Relaxed structures from a DFT study of an α-In2Se3-type monolayer of Al2S2Se (S-Al-Se-Al-S from the bottom)

They can include metastable forms, forms that only their symmetry keeps from distorting, and reference structures, such as a clean host or a free molecule. Many lattices were held, and may come from another functional.

A free-standing sheet (2 Al, 2 S and 1 Se atoms), relaxed in r2SCAN+rVV10 with the lattice free:
5
Lattice="3.1267 -1.8052 0 3.1267 1.8052 0 0 0 20" pbc="T T F"
S 0 0 7.006
Al 2.084 0 8
Se 2.084 0 10.29
Al 4.169 0 11.917
S 0 0 12.994

A free-standing sheet (2 Al, 2 S and 1 Se atoms), relaxed in r2SCAN+rVV10:
5
Lattice="3.1267 -1.8052 0 3.1267 1.8052 0 0 0 20" pbc="T T F"
S 5.003 0 7.163
Al 0.834 0 8.215
Se 2.918 0 10
Al 5.003 0 11.785
S 0.834 0 12.837

A free-standing sheet (2 Al, 2 S and 1 Se atoms), relaxed in r2SCAN+rVV10:
5
Lattice="3.1267 -1.8052 0 3.1267 1.8052 0 0 0 20" pbc="T T F"
S 3.127 -1.804 7.012
Al 2.085 0.001 8.006
Se 2.084 -0.001 10.296
Al 4.169 0 11.924
S 3.126 1.805 13

A free-standing sheet (2 Al, 2 S and 1 Se atoms), relaxed in r2SCAN+rVV10:
5
Lattice="3.1267 -1.8052 0 3.1267 1.8052 0 0 0 20" pbc="T T F"
S 5.087 0 7.132
Al 0.924 0 8.172
Se 2.572 0 10.011
Al 5.117 0 11.813
S 0.892 0 12.872

A free-standing sheet (2 Al, 2 S and 1 Se atoms), relaxed in r2SCAN+rVV10:
5
Lattice="3.1267 -1.8052 0 3.1267 1.8052 0 0 0 20" pbc="T T F"
S 2.501 0 7.008
Al 4.586 0 7.999
Se 4.586 0 10.288
Al 2.501 0 11.919
S 0.417 0 12.993

A free-standing sheet (2 Al, 2 S and 1 Se atoms), relaxed in r2SCAN+rVV10 with the lattice free:
5
Lattice="3.0637 -1.7688 0 3.0637 1.7688 0 0 0 20" pbc="T T F"
S 4.902 0 7.128
Al 0.817 0 8.21
Se 2.859 0 10
Al 4.902 0 11.79
S 0.817 0 12.872

A free-standing sheet (2 Al, 2 S and 1 Se atoms), relaxed in r2SCAN+rVV10 with the lattice free:
5
Lattice="3.1297 -1.8069 0 3.0853 1.7301 0 0 0 20" pbc="T T F"
S 5.003 -0.153 7.109
Al 0.867 -0.156 8.18
Se 2.592 0.142 10
Al 5.117 -0.022 11.82
S 0.923 0.009 12.891

A free-standing sheet (2 Al, 2 S and 1 Se atoms), relaxed in r2SCAN+rVV10 with the lattice free:
5
Lattice="3.114 -1.7614 0 3.114 1.7614 0 0 0 20" pbc="T T F"
S 5.018 0 7.114
Al 0.861 0 8.183
Se 2.581 0 9.995
Al 5.142 0 11.817
S 0.929 0 12.891

A free-standing sheet (2 Al, 2 S and 1 Se atoms), relaxed in r2SCAN+rVV10 with the lattice free:
5
Lattice="3.1272 -1.8055 0 3.1272 1.8055 0 0 0 20" pbc="T T F"
S 2.502 0 7.008
Al 4.586 0 7.999
Se 4.586 0 10.288
Al 2.502 0 11.919
S 0.417 0 12.993

A free-standing sheet (2 Al, 2 S and 1 Se atoms), relaxed in r2SCAN+rVV10:
5
Lattice="3.1267 -1.8052 0 3.1267 1.8052 0 0 0 20" pbc="T T F"
S 5.054 -0.053 7.131
Al 0.896 -0.096 8.182
Se 2.619 0.173 10
Al 5.117 -0.006 11.818
S 0.905 -0.018 12.869

A free-standing sheet (2 Al, 2 S and 1 Se atoms), relaxed in r2SCAN+rVV10 while held at one point of the path of reversal:
5
Lattice="3.1267 -1.8052 0 3.1267 1.8052 0 0 0 20" pbc="T T F"
S 5.053 -0.058 7.135
Al 0.896 -0.104 8.187
Se 2.623 0.185 10.005
Al 5.115 -0.006 11.824
S 0.904 -0.018 12.874

A free-standing sheet (2 Al, 2 S and 1 Se atoms), relaxed in r2SCAN with the lattice free:
5
Lattice="3.1357 -1.8104 0 3.1357 1.8104 0 0 0 20" pbc="T T F"
S 0 0 7.033
Al 2.09 0 8.022
Se 2.09 0 10.313
Al 4.181 0 11.942
S 0 0 13.015

A free-standing sheet (2 Al, 2 S and 1 Se atoms), relaxed in r2SCAN:
5
Lattice="3.1357 -1.8104 0 3.1357 1.8104 0 0 0 20" pbc="T T F"
S 5.017 0 7.165
Al 0.836 0 8.213
Se 2.927 0 10
Al 5.017 0 11.787
S 0.836 0 12.835

A free-standing sheet (2 Al, 2 S and 1 Se atoms), relaxed in r2SCAN:
5
Lattice="3.1357 -1.8104 0 3.1357 1.8104 0 0 0 20" pbc="T T F"
S 3.136 -1.81 7.015
Al 2.091 0.001 8.005
Se 2.09 -0.001 10.295
Al 4.181 0 11.924
S 0 0 12.997

A free-standing sheet (2 Al, 2 S and 1 Se atoms), relaxed in r2SCAN:
5
Lattice="3.1357 -1.8104 0 3.1357 1.8104 0 0 0 20" pbc="T T F"
S 5.122 0 7.128
Al 0.948 0 8.162
Se 2.561 0 10.017
Al 5.121 0 11.818
S 0.881 0 12.874

A free-standing sheet (2 Al, 2 S and 1 Se atoms), relaxed in r2SCAN:
5
Lattice="3.1357 -1.8104 0 3.1357 1.8104 0 0 0 20" pbc="T T F"
S 2.509 0 7.011
Al 4.599 0 7.998
Se 4.599 0 10.288
Al 2.509 0 11.92
S 0.418 0 12.99

A free-standing sheet (2 Al, 2 S and 1 Se atoms), relaxed in r2SCAN with the lattice free:
5
Lattice="3.0712 -1.7731 0 3.0712 1.7731 0 0 0 20" pbc="T T F"
S 4.914 0 7.129
Al 0.819 0 8.208
Se 2.866 0 10
Al 4.914 0 11.792
S 0.819 0 12.871

A free-standing sheet (2 Al, 2 S and 1 Se atoms), relaxed in r2SCAN with the lattice free:
5
Lattice="3.1414 -1.8137 0 3.094 1.7316 0 0 0 20" pbc="T T F"
S 5.02 -0.161 7.11
Al 0.871 -0.164 8.176
Se 2.589 0.147 10
Al 5.14 -0.023 11.824
S 0.93 0.009 12.89

A free-standing sheet (2 Al, 2 S and 1 Se atoms), relaxed in r2SCAN with the lattice free:
5
Lattice="3.1242 -1.766 0 3.1242 1.766 0 0 0 20" pbc="T T F"
S 5.043 0 7.114
Al 0.873 0 8.177
Se 2.576 0 9.997
Al 5.159 0 11.821
S 0.929 0 12.891

A free-standing sheet (2 Al, 2 S and 1 Se atoms), relaxed in r2SCAN with the lattice free:
5
Lattice="3.1361 -1.8106 0 3.1361 1.8106 0 0 0 20" pbc="T T F"
S 2.509 0 7.011
Al 4.6 0 7.998
Se 4.6 0 10.288
Al 2.509 0 11.92
S 0.418 0 12.99

A free-standing sheet (2 Al, 2 S and 1 Se atoms), relaxed in r2SCAN:
5
Lattice="3.1357 -1.8104 0 3.1357 1.8104 0 0 0 20" pbc="T T F"
S 5.073 -0.051 7.131
Al 0.904 -0.097 8.177
Se 2.615 0.18 10
Al 5.134 -0.01 11.823
S 0.908 -0.023 12.869

A free-standing sheet (2 Al, 2 S and 1 Se atoms), relaxed in r2SCAN while held at one point of the path of reversal:
5
Lattice="3.1357 -1.8104 0 3.1357 1.8104 0 0 0 20" pbc="T T F"
S 5.072 -0.052 7.136
Al 0.904 -0.099 8.183
Se 2.617 0.185 10.005
Al 5.134 -0.01 11.828
S 0.907 -0.023 12.874

A free-standing sheet (2 Al, 2 S and 1 Se atoms), relaxed in PBEsol with the lattice free:
5
Lattice="3.1185 -1.8005 0 3.1185 1.8005 0 0 0 20" pbc="T T F"
S 0 0 7.006
Al 2.079 0 8.024
Se 2.079 0 10.327
Al 4.158 0 11.937
S 0 0 13.031

A free-standing sheet (2 Al, 2 S and 1 Se atoms), relaxed in PBEsol:
5
Lattice="3.1185 -1.8005 0 3.1185 1.8005 0 0 0 20" pbc="T T F"
S 4.99 0 7.158
Al 0.832 0 8.228
Se 2.911 0 10
Al 4.99 0 11.772
S 0.832 0 12.842

A free-standing sheet (2 Al, 2 S and 1 Se atoms), relaxed in PBEsol:
5
Lattice="3.1185 -1.8005 0 3.1185 1.8005 0 0 0 20" pbc="T T F"
S 0 0 6.993
Al 2.079 0 8.012
Se 2.079 -0.001 10.315
Al 4.158 0 11.925
S 3.118 1.8 13.019

A free-standing sheet (2 Al, 2 S and 1 Se atoms), relaxed in PBEsol:
5
Lattice="3.1185 -1.8005 0 3.1185 1.8005 0 0 0 20" pbc="T T F"
S 5.039 0 7.139
Al 0.883 0 8.202
Se 2.638 0 10.002
Al 5.096 0 11.792
S 0.898 0 12.865

A free-standing sheet (2 Al, 2 S and 1 Se atoms), relaxed in PBEsol:
5
Lattice="3.1185 -1.8005 0 3.1185 1.8005 0 0 0 20" pbc="T T F"
S 2.495 0 6.99
Al 4.574 0 8.006
Se 4.574 0 10.307
Al 2.495 0 11.92
S 0.416 0 13.011

A free-standing sheet (2 Al, 2 S and 1 Se atoms), relaxed in PBEsol with the lattice free:
5
Lattice="3.0563 -1.7645 0 3.0563 1.7645 0 0 0 20" pbc="T T F"
S 4.89 0 7.12
Al 0.815 0 8.221
Se 2.853 0 10
Al 4.89 0 11.779
S 0.815 0 12.88

A free-standing sheet (2 Al, 2 S and 1 Se atoms), relaxed in PBEsol with the lattice free:
5
Lattice="3.0944 -1.7866 0 3.0693 1.743 0 0 0 20" pbc="T T F"
S 4.963 -0.091 7.11
Al 0.857 -0.094 8.202
Se 2.65 0.11 10
Al 5.025 -0.022 11.798
S 0.887 -0.005 12.89

A free-standing sheet (2 Al, 2 S and 1 Se atoms), relaxed in PBEsol with the lattice free:
5
Lattice="3.0942 -1.7864 0 3.0694 1.7434 0 0 0 20" pbc="T T F"
S 4.866 -0.035 7.11
Al 0.728 -0.019 8.202
Se 3.102 -0.151 10
Al 4.895 0.054 11.798
S 0.79 0.051 12.89

A free-standing sheet (2 Al, 2 S and 1 Se atoms), relaxed in PBEsol with the lattice free:
5
Lattice="3.0894 -1.759 0 3.0894 1.759 0 0 0 20" pbc="T T F"
S 4.969 0 7.113
Al 0.845 0 8.205
Se 2.636 0 9.994
Al 5.063 0 11.797
S 0.904 0 12.891

A free-standing sheet (2 Al, 2 S and 1 Se atoms), relaxed in PBEsol with the lattice free:
5
Lattice="3.1196 -1.8011 0 3.1196 1.8011 0 0 0 20" pbc="T T F"
S 2.496 0 6.991
Al 4.575 0 8.006
Se 4.575 0 10.307
Al 2.496 0 11.92
S 0.416 0 13.01

A free-standing sheet (2 Al, 2 S and 1 Se atoms), relaxed in PBEsol:
5
Lattice="3.1185 -1.8005 0 3.1185 1.8005 0 0 0 20" pbc="T T F"
S 5.03 -0.045 7.137
Al 0.881 -0.076 8.205
Se 2.671 0.138 10
Al 5.08 -0.005 11.795
S 0.891 -0.013 12.863

A free-standing sheet (2 Al, 2 S and 1 Se atoms), relaxed in PBEsol while held at one point of the path of reversal:
5
Lattice="3.1185 -1.8005 0 3.1185 1.8005 0 0 0 20" pbc="T T F"
S 5.027 -0.059 7.14
Al 0.885 -0.094 8.212
Se 2.732 0.206 10.005
Al 5.04 -0.025 11.802
S 0.87 -0.028 12.866

A free-standing sheet (2 Al, 2 S and 1 Se atoms), relaxed in PBEsol while held at one point of the path of reversal:
5
Lattice="3.1185 -1.8005 0 3.1185 1.8005 0 0 0 20" pbc="T T F"
S 5.016 -0.064 7.141
Al 0.88 -0.086 8.21
Se 2.906 0.277 10.006
Al 4.944 -0.074 11.8
S 0.807 -0.053 12.868

A free-standing sheet (2 Al, 2 S and 1 Se atoms), relaxed in LDA with the lattice free:
5
Lattice="3.098 -1.7886 0 3.098 1.7886 0 0 0 20" pbc="T T F"
S 0 0 7.024
Al 2.065 0 8.036
Se 2.065 0 10.326
Al 4.131 0 11.926
S 0 0 13.014

A free-standing sheet (2 Al, 2 S and 1 Se atoms), relaxed in LDA:
5
Lattice="3.098 -1.7886 0 3.098 1.7886 0 0 0 20" pbc="T T F"
S 4.957 0 7.176
Al 0.826 0 8.238
Se 2.891 0 10
Al 4.957 0 11.762
S 0.826 0 12.824

A free-standing sheet (2 Al, 2 S and 1 Se atoms), relaxed in LDA:
5
Lattice="3.098 -1.7886 0 3.098 1.7886 0 0 0 20" pbc="T T F"
S 0 0.001 7.012
Al 2.066 0.001 8.023
Se 2.065 -0.001 10.313
Al 4.13 0 11.913
S 6.195 0 13.001

A free-standing sheet (2 Al, 2 S and 1 Se atoms), relaxed in LDA:
5
Lattice="3.098 -1.7886 0 3.098 1.7886 0 0 0 20" pbc="T T F"
S 5.004 0 7.157
Al 0.876 0 8.213
Se 2.622 0 10.002
Al 5.063 0 11.781
S 0.893 0 12.847

A free-standing sheet (2 Al, 2 S and 1 Se atoms), relaxed in LDA:
5
Lattice="3.098 -1.7886 0 3.098 1.7886 0 0 0 20" pbc="T T F"
S 2.478 0 7.008
Al 4.544 0 8.017
Se 4.544 0 10.305
Al 2.478 0 11.908
S 0.413 0 12.992

A free-standing sheet (2 Al, 2 S and 1 Se atoms), relaxed in LDA with the lattice free:
5
Lattice="3.0374 -1.7537 0 3.0374 1.7537 0 0 0 20" pbc="T T F"
S 4.86 0 7.138
Al 0.81 0 8.232
Se 2.835 0 10
Al 4.86 0 11.768
S 0.81 0 12.862

A free-standing sheet (2 Al, 2 S and 1 Se atoms), relaxed in LDA with the lattice free:
5
Lattice="3.0755 -1.7756 0 3.0504 1.7321 0 0 0 20" pbc="T T F"
S 4.932 -0.092 7.128
Al 0.851 -0.094 8.213
Se 2.634 0.109 10
Al 4.995 -0.021 11.787
S 0.882 -0.004 12.872

A free-standing sheet (2 Al, 2 S and 1 Se atoms), relaxed in LDA with the lattice free:
5
Lattice="3.0753 -1.7756 0 3.0504 1.7323 0 0 0 20" pbc="T T F"
S 4.836 -0.037 7.128
Al 0.723 -0.021 8.213
Se 3.083 -0.15 10
Al 4.866 0.054 11.787
S 0.786 0.051 12.872

A free-standing sheet (2 Al, 2 S and 1 Se atoms), relaxed in LDA with the lattice free:
5
Lattice="3.0706 -1.748 0 3.0706 1.748 0 0 0 20" pbc="T T F"
S 4.937 0 7.131
Al 0.838 0 8.216
Se 2.62 0 9.994
Al 5.033 0 11.786
S 0.9 0 12.873

A free-standing sheet (2 Al, 2 S and 1 Se atoms), relaxed in LDA with the lattice free:
5
Lattice="3.099 -1.7892 0 3.099 1.7892 0 0 0 20" pbc="T T F"
S 2.479 0 7.009
Al 4.545 0 8.017
Se 4.545 0 10.305
Al 2.479 0 11.908
S 0.413 0 12.992

A free-standing sheet (2 Al, 2 S and 1 Se atoms), relaxed in LDA:
5
Lattice="3.098 -1.7886 0 3.098 1.7886 0 0 0 20" pbc="T T F"
S 4.996 -0.046 7.155
Al 0.874 -0.075 8.216
Se 2.655 0.136 10
Al 5.046 -0.004 11.784
S 0.886 -0.011 12.845

A free-standing sheet (2 Al, 2 S and 1 Se atoms), relaxed in LDA while held at one point of the path of reversal:
5
Lattice="3.098 -1.7886 0 3.098 1.7886 0 0 0 20" pbc="T T F"
S 4.993 -0.059 7.158
Al 0.878 -0.094 8.223
Se 2.716 0.204 10.005
Al 5.006 -0.024 11.791
S 0.864 -0.027 12.848

A free-standing sheet (2 Al, 2 S and 1 Se atoms), relaxed in LDA while held at one point of the path of reversal:
5
Lattice="3.098 -1.7886 0 3.098 1.7886 0 0 0 20" pbc="T T F"
S 4.984 -0.062 7.159
Al 0.875 -0.084 8.221
Se 2.888 0.275 10.006
Al 4.91 -0.076 11.788
S 0.801 -0.054 12.85

A free-standing sheet (8 Al, 8 S and 4 Se atoms), loosely relaxed in r2SCAN+rVV10:
20
Lattice="6.2533 -3.6103 0 6.2533 3.6103 0 0 0 20" pbc="T T F"
S 7.204 -0.908 6.506
S 10.331 0.897 6.506
S 4.019 0.998 7.349
S 7.146 2.803 7.348
Al 5.154 -0.967 7.474
Al 8.281 0.838 7.474
Al 8.079 -2.424 8.283
Al 11.207 -0.62 8.284
Se 5.823 -2.124 9.499
Se 8.949 -0.319 9.499
Se 2.696 -0.319 10.5
Se 5.822 1.486 10.5
Al 4.953 -0.619 11.716
Al 8.08 1.186 11.715
Al 2.028 0.838 12.525
Al 5.155 2.643 12.525
S 7.147 -0.807 12.65
S 10.273 0.998 12.65
S 4.078 0.897 13.492
S 7.205 2.702 13.492
